First-principles data

## ZrFeSb (Pnma, no. 62)
DFT-PBE results
volume per atom: 18.3 Å³ per atom